1. ordered In0.25Ga0.25Al0.5Sb (P1, No. 1), ordered, space group P1, 54% unlike pairs: PET-OMAD-S+D3(BJ) (machine-learned potential) Hill-averaged shear modulus G_H 25.53 GPa, Young's modulus (Voigt–Reuss–Hill average) 65.77 GPa, highest Gamma-point phonon wavenumber of the calculated cell 327.2 cm^-1, energy measured from that of the Cm ordering with an unlike-pair fraction of 46% 1.866 meV per atom, polycrystalline Poisson's ratio ν (Hill average) 0.288, empirically predicted hardness H_V 3.855 GPa